First-principles data

[LAK on r2SCAN geometries] InAs (F-43m) with a substitutional mercury concentration of 1.1×10²¹ cm⁻³ (6.25% of the indium sublattice), periodic array of neutral dopants, at the undoped r2SCAN+rVV10 lattice, no spin-orbit coupling (remark: the same calculation in HSE06 missed its lab check): Burstein–Moss shift of the undoped host at the same hole concentration in the rigid-band approximation = 0.534 eV, conductivity effective mass of the undoped host with the same number of holes in the rigid-band model = 0.516 m_e, unscreened plasma energy of the undoped host in the rigid-band approximation at the same hole concentration = 1.72 eV
[TASK on r2SCAN+rVV10 geometries] 2H-MoTe₂ (space group P63/mmc) with Sb replacing 1% of the Te atoms (2.6×10²⁰ cm⁻³), bulk layered crystal, periodic array of neutral dopants, at the undoped r2SCAN+rVV10 lattice, no spin-orbit coupling (remark: the same calculation in HSE06 missed its lab check; the sampled k-points may miss some valleys): increase in the absorption threshold energy on adding the same number of holes to the undoped host in jellium = 0.057 eV, optical effective mass of the undoped host with the same number of holes in a jellium background = 1.10 m_e, bare plasma energy of the undoped host with the same number of holes in jellium = 0.571 eV
[LAK on r2SCAN geometries] CdTe (F-43m) with Cu on 6.25% of the Cd sites (9.0×10²⁰ cm⁻³), periodic array of neutral dopants, at the undoped r2SCAN+rVV10 lattice, no spin-orbit coupling (remark: the same calculation in HSE06 missed its lab check): Burstein–Moss shift of the undoped host at the same hole concentration in the rigid-band approximation = 0.373 eV, conductivity effective mass of the undoped host with the same number of holes in the rigid-band model = 0.643 m_e, unscreened plasma energy of the undoped host in the rigid-band approximation at the same hole concentration = 1.39 eV
[r2SCAN meta-GGA] tin-doped InSb (F-43m) with a dopant concentration of 2.3×10²⁰ atoms/cm³ (1.56% of the indium replaced), periodic array of neutral dopants, at the undoped r2SCAN+rVV10 lattice, no spin-orbit coupling (remark: the same calculation in HSE06 missed its lab check; the sampled k-points may miss some valleys): optical gap widening in a charged cell of the undoped host with as many extra electrons and a uniform positive background = 0.886 eV, optical effective mass of the undoped host with the same number of electrons added in a jellium background = 0.160 m_e, bare plasma energy of the jellium-doped host at the same electron density = 1.39 eV